DFT results

Crystal & Case & Method & Remark & Result \\
\hline
amorphous InGaZn$_{4}$O$_{7}$ capped with amorphous HfO$_{2}$ & Zn vacancy with added H (charge -1; 1.4 Å into the amorphous InGaZn4O7 from the interface; nearest its centre are H at 1.5 Å, O at 2.0 Å and O at 2.0 Å) in a stack & PBEsol on HSE06 geometries & atoms' shifts narrowly missed their lab check; one small model of the interface; includes a wider rearrangement of the stack; the passivant doesn't stay bonded at the defect & defect-induced initial-state ΔE$_{B}$(Zn 2p) for one atom at a distance of 3.8 Å from the defect center -0.04 eV; defect-induced initial-state ΔE$_{B}$(O 1s) for one atom at a distance of 4.1 Å from the defect center 0.17 eV; defect-induced initial-state ΔE$_{B}$(Hf 4f) for one atom at a distance of 4.2 Å from the defect center 0.18 eV; defect-induced initial-state ΔE$_{B}$(O 1s) for one atom at a distance of 4.3 Å from the defect center 0.02 eV \\
Cu(Re) Σ11 (113)/[1$\bar{1}$0] symmetric tilt grain boundary, fcc Cu host with Re at the boundary & one solute atom per 0.85 nm² & RPBE & only its sign in r2SCAN was checked against measurements & Rice-Wang strengthening energy per solute atom (positive = strengthening, negative = embrittling), solute in its most stable site on either fracture surface -0.10 eV \\